Simulation summary

scalar-relativistic MP2 gives a neutral Ni atom interacting with a neutral Pd atom in vacuum (lowest state identified, spin-unrestricted SCF) (remark: unlike r2SCAN's) a net number of unpaired spins at a separation of 1.1 Å of 2, a net number of unpaired spins at a separation of 1.5 Å of 0.00 and a net number of unpaired spins at a separation of 2 Å of 0.00.

scalar-relativistic r²SCAN gives a neutral Sc atom interacting with a neutral Re atom in vacuum (lowest state identified, spin-unrestricted SCF) (remark: spin-contaminated, so the true ground state's may differ) a net number of unpaired spins at a separation of 2 Å of 2.

scalar-relativistic r²SCAN predicts that an isolated pair of neutral Te and Xe atoms (lowest electronic state found, spin-unrestricted) has a net number of unpaired spins at a separation of 0.35 Å of 0.00, a net number of unpaired spins at a separation of 0.45 Å of 0.00, a net number of unpaired spins at a separation of 0.5 Å of 0.00, a net number of unpaired spins at a separation of 0.7 Å of 2, a net number of unpaired spins at a separation of 0.8 Å of 4 and a net number of unpaired spins at a separation of 1 Å of 0.00.

scalar-relativistic CCSD(T) gives a neutral H atom interacting with a neutral Zr atom in vacuum (lowest state identified, spin-unrestricted SCF) (remark: unlike r2SCAN's) a net number of unpaired spins at a separation of 0.35 Å of 3, a net number of unpaired spins at a separation of 0.4 Å of 3, a net number of unpaired spins at a separation of 0.6 Å of 1, a net number of unpaired spins at a separation of 0.7 Å of 1, a net number of unpaired spins at a separation of 1.2 Å of 1 and a net number of unpaired spins at a separation of 1.3 Å of 1.

scalar-relativistic r²SCAN predicts that an isolated pair of neutral Co atoms (lowest electronic state found, spin-unrestricted) has a net number of unpaired spins at a separation of 0.25 Å of 2, a net number of unpaired spins at a separation of 0.3 Å of 4, a net number of unpaired spins at a separation of 0.35 Å of 2, a net number of unpaired spins at a separation of 0.4 Å of 2, a net number of unpaired spins at a separation of 0.45 Å of 2 and a net number of unpaired spins at a separation of 0.6 Å of 4.

scalar-relativistic Hartree-Fock predicts that a neutral Cs atom interacting with a neutral Lu atom in vacuum (lowest state identified, spin-unrestricted SCF) (remark: unlike r2SCAN's) has a net number of unpaired spins at a separation of 0.45 Å of 2, a net number of unpaired spins at a separation of 0.5 Å of 2, a net number of unpaired spins at a separation of 1.2 Å of 4, a net number of unpaired spins at a separation of 1.3 Å of 4, a net number of unpaired spins at a separation of 1.4 Å of 4 and a net number of unpaired spins at a separation of 1.5 Å of 4.

scalar-relativistic r²SCAN gives an isolated pair of neutral In and Ta atoms (lowest electronic state found, spin-unrestricted) (remark: spin-contaminated, so the true ground state's may differ) a net number of unpaired spins at a separation of 0.4 Å of 2.

scalar-relativistic Hartree-Fock gives a neutral Re atom interacting with a neutral Pb atom in vacuum (lowest state identified, spin-unrestricted SCF) (remark: unlike r2SCAN's) a net number of unpaired spins at a separation of 1.6 Å of 5.

scalar-relativistic MP2 gives a neutral Li atom interacting with a neutral Cu atom in vacuum (lowest state identified, spin-unrestricted SCF) (remark: unlike r2SCAN's) a net number of unpaired spins at a separation of 0.25 Å of 0.00, a net number of unpaired spins at a separation of 0.3 Å of 0.00, a net number of unpaired spins at a separation of 0.35 Å of 0.00, a net number of unpaired spins at a separation of 0.4 Å of 0.00, a net number of unpaired spins at a separation of 0.45 Å of 0.00 and a net number of unpaired spins at a separation of 0.5 Å of 0.00.

scalar-relativistic LDA predicts that a neutral In atom interacting with a neutral Te atom in vacuum (lowest state identified, spin-unrestricted SCF) (remark: unlike r2SCAN's) has a net number of unpaired spins at a separation of 0.8 Å of 1.

scalar-relativistic CCSD(T) predicts that an isolated pair of neutral Al and Cu atoms (lowest electronic state found, spin-unrestricted) (remark: unlike r2SCAN's) has a net number of unpaired spins at a separation of 1.4 Å of 0.00.

scalar-relativistic Hartree-Fock predicts that a neutral Nb atom interacting with a neutral Mo atom in vacuum (lowest state identified, spin-unrestricted SCF) (remark: unlike r2SCAN's) has a net number of unpaired spins at a separation of 0.4 Å of 3, a net number of unpaired spins at a separation of 0.45 Å of 3 and a net number of unpaired spins at a separation of 0.5 Å of 3.

scalar-relativistic Hartree-Fock gives a neutral P atom interacting with a neutral Sc atom in vacuum (lowest state identified, spin-unrestricted SCF) (remark: unlike r2SCAN's) a net number of unpaired spins at a separation of 0.25 Å of 4, a net number of unpaired spins at a separation of 0.3 Å of 4, a net number of unpaired spins at a separation of 0.7 Å of 6, a net number of unpaired spins at a separation of 1.6 Å of 2 and a net number of unpaired spins at a separation of 1.8 Å of 2.

scalar-relativistic r²SCAN gives a neutral Y atom interacting with a neutral Cs atom in vacuum (lowest state identified, spin-unrestricted SCF) (remark: spin-contaminated, so the true ground state's may differ) a net number of unpaired spins at a separation of 0.6 Å of 0.00, a net number of unpaired spins at a separation of 1.5 Å of 0.00 and a net number of unpaired spins at a separation of 1.6 Å of 0.00.

scalar-relativistic LDA gives a neutral I atom interacting with a neutral Ta atom in vacuum (lowest state identified, spin-unrestricted SCF) (remark: unlike r2SCAN's) a net number of unpaired spins at a separation of 2.4 Å of 2.

scalar-relativistic r²SCAN gives a neutral Co atom interacting with a neutral Zn atom in vacuum (lowest state identified, spin-unrestricted SCF) a net number of unpaired spins at a separation of 0.25 Å of 3, a net number of unpaired spins at a separation of 0.3 Å of 1, a net number of unpaired spins at a separation of 0.35 Å of 1, a net number of unpaired spins at a separation of 0.4 Å of 1, a net number of unpaired spins at a separation of 0.45 Å of 1 and a net number of unpaired spins at a separation of 0.5 Å of 1.